Simulation summary

MgSc2Te4 (space group R-3m) | r2SCAN+rVV10 | net spin moment 0.00 μ_B/atom
monoclinic W₈Nb₂Ta (space group C2/m) | r2SCAN | net spin moment 0.00 μ_B/atom
monoclinic AlGa₂Fe₆ (space group C2/m) | r2SCAN | net spin moment 1.68 μ_B/atom
orthorhombic Al₃Pd₄Ca₂ (space group Cmce) | r2SCAN+rVV10 | net spin moment 0.00 μ_B/atom
orthorhombic CsI₃ (cesium triiodide) (space group Pnma) | r2SCAN+rVV10 | net spin moment 0.00 μ_B/atom
triclinic Ag₁₆Cu₈OsO₃₂P₇ (space group P1) | r2SCANh (remark: the magnetic order is undecided) | net spin moment 0.02 μ_B/atom
hexagonal BiPt₂Sb (space group P6̄m2) | r2SCAN | net spin moment 0.00 μ_B/atom
orthorhombic Ni₂HfCe (space group Amm2) | r2SCAN | net spin moment 0.00 μ_B/atom
orthorhombic HgCa₂ (space group Pnma) | r2SCAN+rVV10 | net spin moment 0.00 μ_B/atom
monoclinic Ga₂Ca₂GeO₇ (space group P2₁) | HSE06 | net spin moment 0.00 μ_B/atom
cubic Pd₂La₂O₇ (space group Fd3̄m) | HSE06 | net spin moment 0.00 μ_B/atom
tetragonal BeAg₂SiTe₄ (space group I4̄) | r2SCAN+rVV10 | net spin moment 0.00 μ_B/atom
monoclinic TcHf₇Mg₁₆O₃₂ (space group C2/m) | HSEsol (remark: the magnetic order is undecided) | net spin moment 0.05 μ_B/atom
TiTaSi (space group Fddd) | r2SCAN | net spin moment 0.00 μ_B/atom
B2 AuY (space group Pm3̄m) | r2SCAN | net spin moment 0.00 μ_B/atom
cubic Ti₇LuN₈ (space group Fm3̄m) | r2SCAN | net spin moment 0.00 μ_B/atom
Cu8RhB8C31N32 (space group P1) | r2SCAN (remark: the magnetic order is undecided) | net spin moment 0.01 μ_B/atom
monoclinic PtNi₂Si₄ (space group C2/m) | r2SCAN | net spin moment 0.00 μ_B/atom
monoclinic Al₄CdAs₄S (space group Cm) | r2SCAN+rVV10 | net spin moment 0.00 μ_B/atom
triclinic LiNdS₂O₈ (space group P1̄) | r2SCAN (remark: 4f moments left out) | net spin moment 0.00 μ_B/atom
monoclinic CoNi₉Li₆O₂₀ (space group C2/m) | r2SCAN | net spin moment 0.14 μ_B/atom
AuCu3-type UGe₃ | r2SCAN+rVV10 | net spin moment 0.00 μ_B/atom
hexagonal Y₄SiN₃ (space group P6₃/mmc) | r2SCAN | net spin moment 0.00 μ_B/atom
monoclinic Hf₅N₂ (space group C2/c) | PBEsol | net spin moment 0.00 μ_B/atom
cubic zinc peroxide | r2SCANh | net spin moment 0.00 μ_B/atom
hexagonal TlAs (space group P6₃mc) | r2SCAN+rVV10 | net spin moment 0.00 μ_B/atom
pyrochlore yttrium dititanate (space group Fd3̄m) | r2SCAN+rVV10 | net spin moment 0.00 μ_B/atom
Fe5Al6 (space group I4/mmm) | BEEF-vdW | net spin moment 0.00 μ_B/atom
hexagonal CuCrO₂ (cuprous chromite) (space group P6₃/mmc) | r2SCAN+U | net spin moment 0.00 μ_B/atom
orthorhombic CoFeGe₄ (space group Cmmm) | r2SCAN | net spin moment 0.17 μ_B/atom
AlSiS (space group R-3m) | r2SCAN+D4 | net spin moment 0.00 μ_B/atom
tetragonal NaLuS₂O₈ (space group I4̄) | r2SCAN | net spin moment 0.00 μ_B/atom